Compound; Symmetry; Case; Theory; Remark; Result
tetragonal HfCoGe2; No. 129; -; mBEEF; -; DOS within ~0.2 eV of EF 0.410 states/eV per atom
tetragonal Ta5Rh; No. 123; under biaxial strain of +1% in the (001) plane; DFT-PBEsol; -; "DOS within ~0.2 eV of EF 0.810 states/eV per atom; strain energy Es 3.175 meV per atom; mean in-plane stress σ∥ (positive = tensile) 3.042 GPa"
cubic ScRu2Ga; No. 225; lattice fixed to that of ScCu2Ga; r²SCAN+SOC; -; "DOS within ~0.2 eV of EF 1.066 states/eV per atom; mean Fermi speed 3.559 10⁵ m/s"
orthorhombic CoPdNi4; No. 65; biaxially strained by +2.25% in the (001) plane, cell otherwise fixed; HISS; doubtful: it relaxed to a cell whose proportions differ from the given one's by over 8%; "DOS within ~0.2 eV of EF 0.289 states/eV per atom; spin polarization P close to the Fermi level -29.65 %; maximum site-projected spin moment 2.161 μ_B; strain energy Es 47.78 meV per atom; mean in-plane stress σ∥ (positive = tensile) 3.898 GPa"
tetragonal Nb4C3; No. 139; -; rev-vdW-DF2; -; DOS within ~0.2 eV of EF 0.416 states/eV per atom
monoclinic BaPtSb2; No. 10; lattice fixed to that of BaPtAs2; DFT (r2SCAN); -; DOS within ~0.2 eV of EF 0.144 states/eV per atom
cubic AlLa; No. 221; -; r²SCAN-L; -; "DOS within ~0.2 eV of EF 0.327 states/eV per atom; mean Fermi speed 4.971 10⁵ m/s"
trigonal Au2CrO2; No. 164; biaxially strained by +1% in the (0001) plane, cell otherwise fixed; DFT (r2SCAN); doubtful; DOS within ~0.2 eV of EF 0.359 states/eV per atom
TaZnGa2; P4/mmm; -; DFT-PBEsol; -; "DOS within ~0.2 eV of EF 0.488 states/eV per atom; mean Fermi speed 6.358 10⁵ m/s; G_Hill 51.35 GPa; Hill-averaged Young's modulus 137.2 GPa; elastic tensor component C11 172.8 GPa; elastic tensor component C12 128.1 GPa"
hexagonal SrAgP; No. 187; -; hybrid DFT (HSE06); -; DOS within ~0.2 eV of EF 0.047 states/eV per atom
orthorhombic PbSi3CGe3; No. 38; under biaxial strain of +1.5% in the (010) plane; hybrid DFT (HSE06); -; "DOS within ~0.2 eV of EF 0.212 states/eV per atom; strain energy Es 2.970 meV per atom; mean in-plane stress σ∥ (positive = tensile) 1.601 GPa"
tetragonal BaGa3Al; No. 107; -; DFT (LDA); -; DOS within ~0.2 eV of EF 0.313 states/eV per atom
orthorhombic Ta2WMoP4; No. 38; -; DFT-PBEsol; -; "DOS within ~0.2 eV of EF 0.368 states/eV per atom; G_Hill 142.4 GPa; Hill-averaged Young's modulus 354.2 GPa; Hill-averaged Poisson ratio 0.244; longitudinal wave speed cL in a polycrystal 6.259 km/s; polycrystalline transverse sound velocity 3.642 km/s"
orthorhombic VSiC2; No. 31; -; DFT (r2SCAN); -; DOS within ~0.2 eV of EF 0.616 states/eV per atom
cubic MgY2In; No. 225; -; DFT-PBEsol; -; "DOS within ~0.2 eV of EF 0.719 states/eV per atom; mean Fermi speed 2.846 10⁵ m/s; G_Hill 30.74 GPa; Hill-averaged Young's modulus 78.16 GPa; elastic tensor component C11 72.73 GPa; elastic tensor component C12 49.00 GPa"
tetragonal Ag2Rh3Zn; No. 123; -; WC; -; "DOS within ~0.2 eV of EF 1.475 states/eV per atom; spin polarization P close to the Fermi level -10.92 %; maximum site-projected spin moment 0.412 μ_B"
rhombohedral In3BAsSb3; No. 160; -; hybrid DFT (HSE06); -; DOS within ~0.2 eV of EF 0.044 states/eV per atom
IrAgCu2Al4; Cmm2; on the lattice of IrCoCu2Al4; DFT (r2SCAN); -; DOS within ~0.2 eV of EF 0.266 states/eV per atom
trigonal CuSnSb; No. 156; -; DFT-PBEsol; -; "DOS within ~0.2 eV of EF 0.416 states/eV per atom; mean Fermi speed 10.40 10⁵ m/s"
tetragonal Cd2PbSSeTe; No. 107; -; DFT (LDA); -; DOS within ~0.2 eV of EF 0.275 states/eV per atom
cubic Zr2MoAu; No. 225; biaxially strained by +3% in the (001) plane, cell otherwise fixed; r²SCAN+D3(BJ)-ATM+SOC; -; "DOS within ~0.2 eV of EF 0.814 states/eV per atom; mean Fermi speed 3.806 10⁵ m/s; strain energy Es 34.57 meV per atom; mean in-plane stress σ∥ (positive = tensile) 9.222 GPa"
tetragonal BaSrGa2Sn2; No. 99; lattice fixed to that of BaSrGa2Al2; hybrid DFT (HSE06); -; DOS within ~0.2 eV of EF 0.577 states/eV per atom
trigonal SrMn2P2; No. 164; lattice fixed to that of CaMn2P2; DFT-PBEsol; -; "DOS within ~0.2 eV of EF 0.684 states/eV per atom; spin polarization P close to the Fermi level 3.37 %; maximum site-projected spin moment 1.550 μ_B"
GaB3N3As; R3m; on the lattice of AlB3N3As; DFT (LDA); -; DOS within ~0.2 eV of EF 0.089 states/eV per atom
cubic WV2; No. 227; -; optB86b-vdW; -; DOS within ~0.2 eV of EF 0.563 states/eV per atom
orthorhombic LaGa2Al4; No. 65; -; r²SCAN+SOC; -; DOS within ~0.2 eV of EF 0.485 states/eV per atom
BiPTe; C2/m; at 1 GPa; r²SCAN+D3(BJ); -; DOS within ~0.2 eV of EF 0.482 states/eV per atom
cubic HfFeIrGa; No. 216; -; PBEsol+SOC; -; DOS within ~0.2 eV of EF 0.169 states/eV per atom
half-Heusler MgPtSb; F-43m; +1% biaxial strain in the (110) plane; r²SCAN-L; -; "DOS within ~0.2 eV of EF 0.422 states/eV per atom; mean Fermi speed 7.711 10⁵ m/s; strain energy Es 1.624 meV per atom; mean in-plane stress σ∥ (positive = tensile) 1.266 GPa"
hexagonal ZrCu3; No. 194; -; r²SCAN-L; -; DOS within ~0.2 eV of EF 0.765 states/eV per atom
tetragonal Y2ZnAl; No. 123; -; DFT (r2SCAN); -; "DOS within ~0.2 eV of EF 0.515 states/eV per atom; mean Fermi speed 4.103 10⁵ m/s; ħω_p (directional average) 3.570 eV; basal-plane Drude plasma energy ħω_p 3.684 eV; Drude plasma energy ħω_p along the c axis 3.329 eV; direction-averaged ρλ 19.65 10⁻¹⁶ Ω m²"
tetragonal Sc2Au3Ag; No. 99; -; PBEsol+SOC; -; DOS within ~0.2 eV of EF 0.334 states/eV per atom